First-principles data

At the r²SCAN level, Ni2Zn11 (I-43m) shows a transition temperature Tc calculated with μ* set to 0.10 of 0.00 K and a transition temperature Tc calculated with μ* set to 0.16 of 0.00 K.
At the r²SCAN level, ThRuSi₃ (#107) shows a transition temperature Tc calculated with μ* set to 0.10 of 0.50 K and a transition temperature Tc calculated with μ* set to 0.16 of 0.00 K.
According to r²SCAN, Sc₂GeSe (#166) has a transition temperature Tc calculated with μ* set to 0.10 of 0.00 K and a transition temperature Tc calculated with μ* set to 0.16 of 0.00 K.
At the r²SCAN level, breithauptite (nickel antimonide) shows a transition temperature Tc calculated with μ* set to 0.10 of 0.00 K and a transition temperature Tc calculated with μ* set to 0.16 of 0.00 K.
At the PBEsol+SOC level, Sr₂PdPt₃Al₄ (#115) shows a transition temperature Tc calculated with μ* set to 0.10 of 0.48 K and a transition temperature Tc calculated with μ* set to 0.16 of 0.00 K.
At the r²SCAN level, RhGa₄Al (#140) shows a transition temperature Tc calculated with μ* set to 0.10 of 7.8 K and a transition temperature Tc calculated with μ* set to 0.16 of 4.7 K.
According to r²SCAN, Sc₄HfN₄ (#166) has a transition temperature Tc calculated with μ* set to 0.10 of 1.1 K and a transition temperature Tc calculated with μ* set to 0.16 of 0.10 K.
At the r²SCAN level, MnP-type molybdenum monoarsenide (#62) shows a transition temperature Tc calculated with μ* set to 0.10 of 2.2 K and a transition temperature Tc calculated with μ* set to 0.16 of 0.64 K.